DFT results

CsCuS (space group Pnma, #62)
functional: r2SCAN+rVV10
bulk modulus B: 32 GPa

ordered ScSe₀.₅S₀.₅ (space group R-3m, #166)
functional: r2SCAN
bulk modulus B: 96 GPa

CsNiCu₅AlGe₂ (space group P3m1, #156)
functional: r2SCAN
bulk modulus B: 70 GPa

ordered Mg₀.₇₅Hg₀.₂₅Se (space group P-43m, #215)
functional: r2SCAN+rVV10
bulk modulus B: 51 GPa